DFT results

hexagonal BaBiF<sub>6</sub>Rb in P-6, hexagonal, temperature: 1200
functional: PET-MAD, by heating in classical dynamics
temperature of its mean structure's first change of symmetry in dynamics under a universal potential: 788 K